DFT results

| formula | space group | method | N(E) within ~0.2 eV of EF [states/eV per atom] | spin polarization near the Fermi level [%] | largest on-site spin moment [μB] |
|---|---|---|---|---|---|
| tetragonal Sc₄ZrFe₅ | P4/mmm, no. 123 | HSEsol | 0.585 | -19.50 | 3.097 |